{"compound": "cubic LiTiNiIn", "space_group": "No. 216", "method": "r2SCAN meta-GGA", "ρ [g/cm³]": 6.62, "formation energy ΔEcp relative to the most competing phases [meV per atom]": 53, "atomization energy per atom [eV atom⁻¹]": 3.69}
{"compound": "tetragonal Mg2Rh4PdB2As", "space_group": "No. 127", "method": "PBEsol, quasi-harmonic to first order", "average linear thermal expansion coefficient at 300 K (PBEsol) [10⁻⁶/K]": 10.8, "DFT-PBEsol average linear TEC in the range 300–1000 K [10⁻⁶/K]": 11.8, "average Grüneisen parameter at 300 K (PBEsol)": 2.04, "(∂P/∂T)_V at 300 K from PBEsol [MPa/K]": 5.88}
{"compound": "cubic RbPt2", "space_group": "No. 227", "method": "r2SCAN meta-GGA", "hyperbolic bandwidth [eV]": 0.00, "chroma": 4, "CIELAB lightness": 83, "CIE a*": -3, "yellowness (b*)": 2, "lowest plasma energy Ep over electric-field directions [eV]": 4.80}
{"compound": "monoclinic NaPa3O8", "space_group": "No. 12", "method": "r2SCAN+rVV10", "formation energy per atom [eV atom⁻¹]": -3.75}
{"compound": "Li2HfN2", "space_group": "P-3m1", "method": "DFT (PBEsol)", "average electron effective mass [m₀]": 0.68}
{"compound": "SnGeSi2H2", "space_group": "P3m1", "method": "r2SCAN+rVV10", "net magnetization [μ_B/atom]": 0.00}
{"compound": "monoclinic Ta2H", "space_group": "No. 8", "method": "r2SCAN with spin-orbit coupling", "Fermi-surface-averaged spin splitting in r²SCAN [meV]": 35}
{"compound": "monoclinic TbSc4S5", "space_group": "No. 12", "method": "r2SCAN meta-GGA", "remark": "4f moments left out", "net magnetization [μ_B/atom]": 0.00}
{"compound": "Ca3Cu2Al7", "space_group": "R-3m", "method": "r2SCAN meta-GGA", "net magnetization [μ_B/atom]": 0.00}
{"compound": "RbTh2Se6", "space_group": "Immm", "method": "r2SCAN+rVV10", "ħω_p (minimum over directions) [eV]": 0.05, "highest Drude plasma frequency along any direction [eV]": 6.91, "rms Fermi velocity [10⁵ m/s]": 15.39, "resistivity–mean free path product [10⁻¹⁶ Ω m²]": 47.3, "product of bulk resistivity and mean free path along the most favourable axis [10⁻¹⁶ Ω m²]": 15.8, "spin polarization of the current (negative for minority spin) [%]": 0.0}
{"compound": "hexagonal La2Ge2I", "space_group": "No. 194", "method": "r2SCAN+rVV10", "highest Drude plasma frequency along any direction [eV]": 3.72, "intermediate-to-minimum plasma frequency ratio": 2.0}
{"compound": "monoclinic Sn2O3", "space_group": "No. 14", "method": "r2SCAN with independent particles and HSE06's gap, at 589 nm", "double refraction at 589 nm (if that is longer than the direct-gap wavelength)": 0.092, "refractive index n at 589 nm (below the direct band gap)": 2.33}
{"compound": "cubic LuAlF6", "space_group": "No. 225", "method": "r2SCAN meta-GGA", "formation energy per atom [eV atom⁻¹]": -4.10}
{"compound": "cubic OsO2", "space_group": "No. 205", "method": "linear response in PBEsol", "electron-phonon interaction constant λ": 0.31}
{"compound": "orthorhombic Lu2NiSn6", "space_group": "No. 65", "method": "r2SCAN meta-GGA", "average C_abs/V of a small sphere in water (λ = 700–1350 nm) [μm² per μm³]": 4.0, "average C_abs/V of a small sphere in water (λ = 400–700 nm) [μm² per μm³]": 12.9}
{"compound": "orthorhombic BaY2O4", "space_group": "No. 62", "method": "r2SCAN meta-GGA", "clamped-ion dielectric permittivity ε(∞)": 4.01, "lowest Γ-point optical vibrational wavenumber [1/cm]": 56, "highest Γ-point phonon frequency including LO–TO splitting [1/cm]": 583, "average frequency ω_avg of the polar lattice vibrations [1/cm]": 206}
{"compound": "orthorhombic Bi2O2S", "space_group": "No. 58", "method": "r2SCAN, of the electrons alone, at long wavelengths", "birefringence": 0.291, "refractive index": 3.086}
{"compound": "Lu2IrPd", "space_group": "Fm-3m", "method": "DFT (PBEsol)", "ρ [g/cm³]": 14.38, "density of states at the Fermi energy [per eV per atom]": 0.42}
{"compound": "orthorhombic Nb3SnH", "space_group": "No. 40", "method": "DFT (PBEsol)", "αK_T (PBEsol, 300 K) [MPa/K]": 3.61, "magnitude of the average linear CTE at 300 K from PBEsol [10⁻⁶/K]": 6.9}
{"compound": "rhombohedral LaMgNi3Cu", "space_group": "No. 160", "method": "DFT (PBEsol)", "intrinsic resistivity at 300 K [micro-ohm cm]": 27.0}
{"compound": "monoclinic Th2Mo2C3", "space_group": "No. 12", "method": "r2SCAN meta-GGA", "formation energy per atom [eV atom⁻¹]": -0.39}
{"compound": "orthorhombic TaNbB4", "space_group": "No. 47", "method": "r2SCAN, from the Fermi surface", "average plasma frequency [eV]": 8.39}
{"compound": "tetragonal Os2PtBe", "space_group": "No. 99", "method": "r2SCAN meta-GGA", "formation energy per atom [eV atom⁻¹]": -0.18}
{"compound": "tetragonal Ba2Pt", "space_group": "No. 136", "method": "rev-vdW-DF2", "formation energy per atom [eV atom⁻¹]": -0.67}